First-principles data

r2SCAN+D3(BJ) gives Cs2CaICl3 [Immm] (remark: doubtful: the cell and its end members may not have kept one structure) a mixing enthalpy with respect to I4/mmm Cs2CaI4 and I4/mmm Cs2CaCl4 of 66.45 meV per atom.